First-principles data

Calculations on Bi_As (site 3 of 7) in Al3 As7 Ga4 (Cm, No. 8) (site fraction 1/21) with r2SCAN yield a lattice constant a of 6.984 Å, a lattice constant b of 4.032 Å, a lattice constant c of 23.15 Å, a mean distance from the doped site to its 4 nearest neighbours of 2.650 Å and a change in volume per atom of 1.626 %. Calculations on B_Si (site 3 of 5) in ordered Ge0.375Si0.625 (P3m1, No. 156) (site fraction 1/20) with PBEsol yield a lattice constant a of 3.853 Å, a lattice constant c of 12.76 Å, a mean distance from the doped site to its 4 nearest neighbours of 2.125 Å and a change in volume per atom of -2.709 %. With PBE, we obtain for C substituting for N (site 2 of 4) in HfTi2N3 (P2/m) (8.33% C) a lattice constant a of 5.354 Å, a lattice constant b of 3.103 Å, a lattice constant c of 7.556 Å, a mean distance from the doped site to its 6 nearest neighbours of 2.198 Å and a change in volume per atom of 0.553 %. Calculations on Al substituting for Ge (site 1 of 2) in ScGe2SbTe5 (P3m1) (1 in 8) with rVV10 yield a lattice constant a of 4.275 Å, a lattice constant c of 17.27 Å, a mean distance from the doped site to its 6 nearest neighbours of 2.985 Å and a change in volume per atom of -0.466 %. Calculations on ordered W0.75Mo0.25O3 (P4, No. 75) with PBE yield a lattice constant a of 5.291 Å and a lattice constant c of 8.122 Å. Calculations on CdGeN2 (P3m1) with PBEsol yield a lattice constant a of 3.275 Å, a lattice constant c of 5.775 Å, a density of 6.594 g/cm³, a mean distance to the nearest neighbour of 1.924 Å and a shortest distance between two atoms of 1.757 Å. Calculations on Mg_Al in Al1 Bi3 Ga2 (P3m1, No. 156) (site fraction 1/4) with PBEsol yield a lattice constant a of 4.488 Å, a lattice constant c of 11.03 Å, a mean distance from the doped site to its 4 nearest neighbours of 2.803 Å and a change in volume per atom of 0.614 %. Calculations on Br_Te in Nb1 S2 Ta1 Te2 (P-6m2, No. 187) (dopant: Br, 12.5%) with PBE+D3(BJ) yield a lattice constant a of 3.387 Å, a lattice constant c of 13.09 Å, a mean distance from the doped site to its 3 nearest neighbours of 2.646 Å and a change in volume per atom of 0.367 %. Calculations on Se_N in willemite-II trisilicon tetranitride (site fraction 1/16) with PBE yield a lattice constant a of 6.619 Å, a mean distance from the doped site to its 3 nearest neighbours of 2.253 Å and a change in volume per atom of 6.166 %. With r2SCAN, we obtain for Zr_Ti (site 2 of 3) in Si4 Ta1 Ti3 (Pmmm, No. 47) (dopant: Zr, 8.33%) a lattice constant a of 3.615 Å, a lattice constant b of 4.400 Å, a lattice constant c of 7.551 Å, a mean distance from the doped site to its 12 nearest neighbours of 2.860 Å and a change in volume per atom of 1.323 %. With PBEsol, we obtain for Be2 Co1 Mn1 (Fm-3m, No. 225) a lattice constant a of 5.248 Å. With PBE, we obtain for Ta_Hf (site 2 of 2) in Hf2 N4 Nb1 Ti1 (P2/m, No. 10) (site fraction 1/8) a lattice constant a of 5.397 Å, a lattice constant b of 3.147 Å, a lattice constant c of 5.457 Å, a mean distance from the doped site to its 6 nearest neighbours of 2.204 Å and a change in volume per atom of -0.569 %. With PBEsol, we obtain for As1 Ga3 N1 P1 (Cm, No. 8) a lattice constant a of 12.22 Å, a lattice constant b of 3.674 Å, a lattice constant c of 5.150 Å, a density of 5.210 g/cm³, a mean distance to the nearest neighbour of 2.113 Å and a β of the conventional cell of 114.9 °. With rev-vdW-DF2, we obtain for Cl_S (site 1 of 2) in P1 S3 Zn1 (C2/m, No. 12) (site fraction 1/18) a lattice constant a of 5.992 Å, a lattice constant b of 10.48 Å, a lattice constant c of 6.686 Å and a change in volume per atom of 1.255 %. With PBE, we obtain for Ba_K (site 2 of 2) in potassium ozonide (KO3) (I4/mcm, No. 140) (site fraction 1/8) a lattice constant a of 8.761 Å, a lattice constant c of 7.236 Å, a mean distance from the doped site to its 8 nearest neighbours of 2.819 Å and a change in volume per atom of -0.583 %. Calculations on ordered Ga0.6Al0.4P (R3m, No. 160) with PBE yield a lattice constant a of 3.893 Å, a lattice constant c of 47.66 Å, a density of 3.329 g/cm³, a mean distance to the nearest neighbour of 2.382 Å and a shortest distance between two atoms of 2.380 Å. With r2SCAN, we obtain for C_N in Cl2 Li5 N1 (R-3m, No. 166) (site fraction 1/4) (remark: doubtful) a lattice constant a of 3.646 Å and a lattice constant c of 28.84 Å. Calculations on Mo4Se5S3 (P1) with r²SCAN+D3(BJ) yield a lattice constant a of 3.251 Å, a lattice constant b of 5.623 Å and a lattice constant c of 13.19 Å. Calculations on Sb_Cd in cadmium(II) telluride (CdTe) (site fraction 1/16) with r2SCAN yield a lattice constant a of 6.602 Å, a mean distance from the doped site to its 4 nearest neighbours of 3.048 Å and a change in volume per atom of 2.015 %. With LDA, we obtain for W_Nb in N4 Nb1 Ti3 (R-3m, No. 166) (site fraction 1/4) a lattice constant a of 2.968 Å, a lattice constant c of 29.53 Å, a mean distance from the doped site to its 6 nearest neighbours of 2.160 Å and a change in volume per atom of -0.361 %. Calculations on tellurium (Te) (P3_121, No. 152) with PBE (remark: doubtful: the k-mesh, or the interpolation on it, may be too coarse) yield a lattice constant a of 4.617 Å and a lattice constant c of 5.964 Å. In the lab, Te (P3121) shows a = 4.457, c = 5.927 Å (hexagonal). Calculations on CrAlB3 (Cm) with PBEsol yield a lattice constant a of 7.315 Å, a lattice constant b of 2.940 Å, a lattice constant c of 4.749 Å, a density of 4.131 g/cm³, a mean distance to the nearest neighbour of 1.943 Å and a β of the conventional cell of 118.7 °. Calculations on Mn_Cd in wurtzite cadmium(II) sulfide (dopant: Mn, 5.56%) with LDA yield a lattice constant a of 4.071 Å, a lattice constant c of 6.638 Å, a mean distance from the doped site to its 4 nearest neighbours of 2.349 Å and a change in volume per atom of -1.144 %. With PBEsol, we obtain for strontium dihydride (SrH2) (Fm-3m, No. 225) a lattice constant a of 5.793 Å.